Task: estimate the r2SCAN result for substitutional Ca on the La site (CaLa) in LaRu4B4 (#86) (1 in every 4 substituted).
Answer: average DOS within approximately ±0.4 eV of the Fermi level 0.530 states/eV per atom

Q: What does r2SCAN+SOC give for a neutral native Ba interstitial (Ba_i) in Ba2CuGa7 (#99) (30-atom simulation cell)?
A: The average DOS within approximately ±0.4 eV of the Fermi level is 0.316 states/eV per atom.

Q: What does r2SCAN give for a neutral Ta vacancy (site 1 of 5) in Ta5VC3 (P3m1) (36-atom cell)?
A: The average DOS within approximately ±0.4 eV of the Fermi level is 0.390 states/eV per atom.

Task: estimate the r2SCAN+SOC result for substitutional Sn on the Ga site (SnGa) (site 2 of 3) in Ca2Au3Ga4Al (#21) (1 in every 12 substituted).
Answer: average DOS within approximately ±0.4 eV of the Fermi level 0.374 states/eV per atom

Task: estimate the rev-vdW-DF2 result for Hf20MoGe11 (#38).
Answer: average DOS within approximately ±0.4 eV of the Fermi level 0.597 states/eV per atom

Q: What does PBEsol give for MgCd3Ir4Rh4Al4 (P-43m) (remark: doubtful)?
A: The average DOS within approximately ±0.4 eV of the Fermi level is 0.375 states/eV per atom.

Q: What does r2SCAN+rVV10 give for substitutional Pb on the Sb site (PbSb) in TiNb2Sb (#131) (1 in every 8 substituted)?
A: The average DOS within approximately ±0.4 eV of the Fermi level is 1.018 states/eV per atom.

Q: What does BEEF-vdW give for YSi2 (#191)?
A: The average DOS within approximately ±0.4 eV of the Fermi level is 0.536 states/eV per atom.

Q: What does r2SCAN give for Mg5RhIn2 (Amm2)?
A: The average DOS within approximately ±0.4 eV of the Fermi level is 0.291 states/eV per atom and the ΔE_mix vs. P63/mmc Rh3In and P63/mmc Mg3In is -105.6 meV atom⁻¹.

Q: What does rVV10 give for substitutional Zn on the Ru site (ZnRu) in NbRu2Al (#225) (1 in every 16 substituted)?
A: The average DOS within approximately ±0.4 eV of the Fermi level is 0.206 states/eV per atom.

Q: What does OFR2 give for Lu2HfIn5 (#65)?
A: The average DOS within approximately ±0.4 eV of the Fermi level is 0.618 states/eV per atom.

Q: What does BEEF-vdW give for substitutional Sb on the S site (SbS) (site 3 of 8) in NbSn3S8 (#156) (1 in every 24 substituted)?
A: The average DOS within approximately ±0.4 eV of the Fermi level is 0.314 states/eV per atom.

Task: estimate the HSE06 result for La2Au7Al3 (P2/m).
Answer: average DOS within approximately ±0.4 eV of the Fermi level 0.381 states/eV per atom

Task: estimate the PBEsol result for P substituting for C (next to 1 Cr and 5 Mo) in Mo5CrC6 (Imm2) (1 in 12).
Answer: average DOS within approximately ±0.4 eV of the Fermi level 0.269 states/eV per atom

Q: What does v2-sregTM give for substitutional Re on the W site (ReW) in WAl5 (#182) (x_Re = 25%)?
A: The average DOS within approximately ±0.4 eV of the Fermi level is 0.205 states/eV per atom.

Q: What does r2SCAN+SOC give for ScIr2In (#123)?
A: The average DOS within approximately ±0.4 eV of the Fermi level is 0.223 states/eV per atom.